First-principles data

Calculations on SbB3S6 (P-1) (gap: HSE06, wavelength: 589, thickness: 500) with an independent-particle absorption spectrum with spin-orbit coupling (r2SCAN, with HSE06's shift) yield a theoretical absorption onset offset E_onset − Eg including SOC of 0.05 eV, a refractive index at 589 nm including spin-orbit coupling of 2.40 and a birefringence Δn at 589 nm including spin-orbit coupling of 0.608.